Computed values

| formula | space group | case | method | remark | result |
|---|---|---|---|---|---|
| SrMg$_{6}$Ge$_{2}$ (strontium magnesium germanide) | P4/mmm | $\mathrm{Bi_{Ge}}$ center, 1 in 8 | HSE | - | D(E) averaged from about 0.4 eV below to about 0.4 eV above E$_{F}$ 0.289 states/eV per atom |
| La$_{2}$ScGe$_{2}$ (lanthanum scandium germanide) | P4/mbm | neutral $\mathrm{Ge_{i}}$ center, 30-atom cell | LDA | - | D(E) averaged from about 0.4 eV below to about 0.4 eV above E$_{F}$ 0.788 states/eV per atom |
| Hf$_{5}$TiN$_{6}$ (hafnium titanium nitride) | P2/m | $\mathrm{Cl_{N}}$ center (site 4 of 4), 1 in 12 | LDA | - | D(E) averaged from about 0.4 eV below to about 0.4 eV above E$_{F}$ 0.341 states/eV per atom |
| D022 VPd$_{3}$ | I4/mmm | - | r²SCAN | - | D(E) averaged from about 0.4 eV below to about 0.4 eV above E$_{F}$ 0.904 states/eV per atom; spin polarization near E$_{F}$ 37.05 %; maximum spin magnetic moment on a single atom 1.441 Bohr magnetons |
| TbAl$_{2}$ (terbium dialuminide) | Fd$\bar{3}$m | $\mathrm{Y_{Tb}}$ center, 25% Y | r²SCAN | doubtful: the cells may be in different spin or electronic states, so their differences needn't come from the stated change | D(E) averaged from about 0.4 eV below to about 0.4 eV above E$_{F}$ 0.898 states/eV per atom; spin polarization near E$_{F}$ -55.49 % |
| Sc$_{5}$Sn$_{2}$Sb (scandium tin antimonide) | I4/mcm | neutral $\mathrm{Sb_{Sn}}$ center, 32-atom cell | GGA-PBEsol | - | D(E) averaged from about 0.4 eV below to about 0.4 eV above E$_{F}$ 1.139 states/eV per atom |
| Zr$_{3}$SnTe$_{8}$ (zirconium tin telluride) | P6$_{3}$mc | neutral $\mathrm{Zr_{i}}$ center, 24-atom cell | vdW-DF-cx | - | D(E) averaged from about 0.4 eV below to about 0.4 eV above E$_{F}$ 0.412 states/eV per atom |
| Ba$_{2}$Pd$_{4}$SbBi$_{3}$ | C222 | - | SG4 | - | D(E) averaged from about 0.4 eV below to about 0.4 eV above E$_{F}$ 0.536 states/eV per atom |
| orthorhombic SrCuO$_{2}$ | - | $\mathrm{Y_{Sr}}$ center, 1 in 8 | r²SCAN | - | D(E) averaged from about 0.4 eV below to about 0.4 eV above E$_{F}$ 0.223 states/eV per atom |
| Ru3CoNiAl5 | P4mm | - | r2SCAN-L | - | D(E) averaged from about 0.4 eV below to about 0.4 eV above E$_{F}$ 0.571 states/eV per atom |
| intermetallic NiAuSn$_{6}$ | C2/m | - | GGA-PBEsol | - | D(E) averaged from about 0.4 eV below to about 0.4 eV above E$_{F}$ 0.492 states/eV per atom; Hill shear modulus 11.05 GPa; Young's modulus (Voigt–Reuss–Hill average) 31.50 GPa; Poisson's ratio (Voigt–Reuss–Hill average) 0.425; polycrystalline longitudinal elastic wave velocity v$_{l}$ 3.266 km/s; polycrystalline shear wave velocity 1.181 km/s |
| Sc$_{4}$AsTe$_{3}$ | I4/mmm | $\mathrm{P_{Te}}$ center (site 1 of 2), 1 in 12 | LDA | - | D(E) averaged from about 0.4 eV below to about 0.4 eV above E$_{F}$ 0.590 states/eV per atom |
| PrCrO4 | I41/amd | - | r²SCAN | - | D(E) averaged from about 0.4 eV below to about 0.4 eV above E$_{F}$ 0.615 states/eV per atom; spin polarization near E$_{F}$ 100 %; maximum spin magnetic moment on a single atom 1.838 Bohr magnetons |
| Pt$_{5}$Se$_{8}$Te$_{2}$ | P3m1 | - | vdW-DF3-opt1 | - | D(E) averaged from about 0.4 eV below to about 0.4 eV above E$_{F}$ 0.331 states/eV per atom |
| Li$_{2}$HgHF$_{6}$ | C2/m | neutral $\mathrm{Li_{i}}$ center, 30-atom cell | r2SCAN+SOC | - | D(E) averaged from about 0.4 eV below to about 0.4 eV above E$_{F}$ 0.208 states/eV per atom |
| HfNbV$_{2}$O$_{8}$ (hafnium niobium vanadium oxide) | Cm | - | r²SCAN | - | D(E) averaged from about 0.4 eV below to about 0.4 eV above E$_{F}$ 0.088 states/eV per atom; spin polarization near E$_{F}$ 99.54 %; maximum spin magnetic moment on a single atom 1.300 Bohr magnetons |